PBEsol run on NiSi (Pmmn), (010) surface, 6.5 Å film finished: workfunction = 4.87 eV; vs experiment: NiSi (Pnma): work function 4.82 eV
PBEsol run on NaInSeTe (C2/m), (100) surface, 8.0 Å film finished: computed band gap = 1.81 eV
HSE06@PBE run on Cd6S5Se (P1) finished: computed band gap = 1.86 eV
r²SCAN run on NaSb (P21/c), (001) surface, 5.5 Å film finished: electron affinity (EA) = 2.22 eV